Simulation summary

Calculations on BaSrTi2O6 in Cm (-1% uniaxial strain along [010]) with PBEsol yield an a of 7.986 Å, a b of 7.776 Å, a unit-cell edge length c of 3.946 Å, a volumetric mass density of 5.646 g/cm3, an average nearest-neighbor distance of 2.056 Å and a minimum distance from Ti to its nearest neighbors of 1.862 Å. Calculations on tetragonal perovskite ZrSrO3 (+1.2% biaxial strain in the (001) plane) with PBEsol yield an a of 5.813 Å, a unit-cell edge length c of 8.282 Å, a volumetric mass density of 5.384 g/cm3, an average nearest-neighbor distance of 2.193 Å, a minimum distance from Sr to its nearest neighbors of 2.612 Å and a longest Sr bond length in the first coordination shell of 2.906 Å. When unstrained ZrSrO3 (tetragonal perovskite, I4/mcm) is measured, the density is 5.3 g/cm³ (1173 K, theoretical density). When unstrained ZrSrO3 (tetragonal, I4/mcm) is measured, a = 5.85, c = 8.295 Å (high-temperature form, above 900 C). With LDA, we obtain for ordered Hf0.5Zr0.5O2 in Pmmn (+1.6% biaxial strain in the (001) plane) an a of 3.601 Å, a b of 3.601 Å, a unit-cell edge length c of 10.13 Å, a volumetric mass density of 8.438 g/cm3, an average nearest-neighbor distance of 2.077 Å and a minimum distance from Hf to its nearest neighbors of 2.072 Å. With LDA, we obtain for Sc3InAlN5 in R3m an a of 3.120 Å, a unit-cell edge length c of 37.72 Å, a volumetric mass density of 5.432 g/cm3, an average nearest-neighbor distance of 2.178 Å, a minimum distance from N to its nearest neighbors of 2.117 Å and a longest N bond length in the first coordination shell of 2.265 Å.